{"formula": "Ag2HfO3 (silver hafnium oxide)", "sg": "C2/m, no. 12", "xc": "DFT (r2SCAN)", "V/N [A^3/atom]": 15.0}
{"formula": "HgSbSe", "sg": "R-3m", "xc": "r2SCAN+rVV10", "formation energy per atom [eV atom⁻¹]": -0.02}
{"formula": "MgFe3Cu2Al4 intermetallic", "sg": "P4/mmm, no. 123", "case": "ISPIN = 1", "xc": "r2SCAN+rVV10", "formation energy per atom [eV atom⁻¹]": -0.13}
{"formula": "CoMnSc2O6 (cobalt manganese scandium oxide)", "sg": "P31m, no. 157", "xc": "r2SCAN+U", "bulk modulus B0 [GPa]": 187}